* cubic Dy2O3, P incorporated on the O sublattice, with chemical potentials relative to the elements of 0 eV for P and 0 eV for O: r2SCAN with HSE06 band edges (remark: the guest's 4f shell is frozen; not checked against measurements) formation energy with Fermi level at valence band top (charge +3) -0.73 eV, formation energy with Fermi level at valence band top (charge +2) 2.04 eV, formation energy with Fermi level at valence band top (charge +1) 3.97 eV, formation energy with Fermi level at valence band top (charge 0) 7.57 eV, formation energy with Fermi level at valence band top (charge -1) 10.80 eV, formation energy with Fermi level in mid gap 6.69 eV
* wurtzite GaN in P63mc, Pb on Ga's site, in the growth that favours it most, with chemical potentials relative to the elements of 0 eV for Pb and -0.27 eV for Ga: r2SCAN with HSE06 band edges (remark: not checked against measurements) formation energy with Fermi level at valence band top (charge +1) 1.77 eV, formation energy with Fermi level in mid gap 3.38 eV
* AlAs4In3 in P-43m, P incorporated on the As sublattice, an ordered alloy, in the growth that favours it most, with chemical potentials relative to the elements of -0.24 eV for P and 0 eV for As: r2SCAN+rVV10 with HSE06 band edges (remark: not checked against measurements) formation energy with Fermi level at valence band top (charge 0) 0.23 eV, formation energy with Fermi level in mid gap 0.23 eV
* m-HfO2, Si incorporated on the O sublattice, on the 4e site with 3 Hf + 1 O neighbours at a mean 2.19 Å, with the pure elements as reservoirs: DFT-HSE06 (remark: not checked against measurements) formation energy with Fermi level at valence band top (charge -3) 25.38 eV, formation energy with Fermi level at valence band top (charge -4) 30.98 eV
* 4H-SiC in P63mc, interstitial Ta, with the pure elements as reservoirs: DFT-HSE06 (remark: a lower state may be missing; a hybrid suits this metal reservoir poorly; not checked against measurements) formation energy with Fermi level at valence band top (charge 0) 10.41 eV, formation energy with Fermi level at valence band top (charge -1) 13.12 eV
* rhombohedral AlLaO3 in R-3c, Ru incorporated on the Al sublattice, with chemical potentials relative to the elements of 0 eV for Ru and 0 eV for Al: r2SCAN with HSE06 band edges (remark: not checked against measurements) formation energy with Fermi level at valence band top (charge +2) 1.85 eV, formation energy with Fermi level at valence band top (charge +1) 4.00 eV, formation energy with Fermi level at valence band top (charge 0) 6.75 eV, formation energy with Fermi level at valence band top (charge -1) 10.18 eV, formation energy with Fermi level in mid gap 6.66 eV
* zinc blende CdS in F-43m, interstitial Cu atom, in the growth that favours it most, with chemical potentials relative to the elements of 0 eV for Cu: r2SCAN with HSE06 band edges (remark: a lower state may be missing; not checked against measurements) formation energy with Fermi level at valence band top (charge +1) -0.52 eV, formation energy with Fermi level in mid gap 0.54 eV
* Al7N8Sc in Cm, interstitial P atom, an ordered alloy, in the growth that favours it most, with chemical potentials relative to the elements of -0.12 eV for P: r2SCAN with HSE06 band edges (remark: a lower state may be missing; the guest may have taken a host atom's site; an unsure finite-size correction; the host itself is unstable; the chemical potentials are unsure; not checked against measurements) formation energy with Fermi level at valence band top (charge +5) -3.87 eV
* GaInO4Zn in R3m, interstitial Mg atom, in the growth that favours it most, with chemical potentials relative to the elements of -2.87 eV for Mg: r2SCAN with HSE06 band edges (remark: a lower state may be missing; not checked against measurements) formation energy with Fermi level at valence band top (charge +2) -3.13 eV, formation energy with Fermi level in mid gap -0.10 eV
* α-AlF3 in R-3c, Y on Al's site, in the growth that favours it most, with chemical potentials relative to the elements of -2.47 eV for Y and 0 eV for Al: r2SCAN with HSE06 band edges + a polaron self-interaction correction (remark: not converged with the cell's size; not checked against measurements) formation energy with Fermi level at valence band top (charge +1) -0.34 eV
* N2OSi2 in Cmc21, Bi incorporated on the Si sublattice, with the pure elements as reservoirs: DFT-HSE06 (remark: not checked against measurements) formation energy with Fermi level at valence band top (charge -4) 28.06 eV
* zinc blende SeZn in F-43m, Ta incorporated on the Zn sublattice, in the growth that favours it most, with chemical potentials relative to the elements of -0.16 eV for Ta and -0.38 eV for Zn: r2SCAN with HSE06 band edges (remark: an unsure finite-size correction; not checked against measurements) formation energy with Fermi level at valence band top (charge +3) -0.56 eV